GFN1-xTB (tight binding) run on α-Si3N4 in P31c, -1% biaxial strain in the (0001) plane finished: me* = 0.90 m₀; vs experimental value: Si3N4 (amorphous): electron mass = 0.5 m_e (film, approximate value)